low-density amorphous InGaZnO<sub>4</sub> (4.75 g/cm³), Zn atom (bonded to 3 O; 3.06 Å from the defect) at an O vacancy holding one H (charge -1; as H on metal; the missing O was bonded to 1 In and 2 Ga; nearest metals Ga at 1.6 Å, Ga at 1.8 Å, In at 2.3 Å, Zn at 3.2 Å and Zn at 3.2 Å)
functional: HSE06 on r2SCAN geometries
remark: such values missed their lab check; a learned potential made the glass; metals trap two of the electrons, and in HSE06 such forms are almost never as stable as charge +1
⁶⁷Zn quadrupole coupling C_Q (eQV_zz/h): 49.1 MHz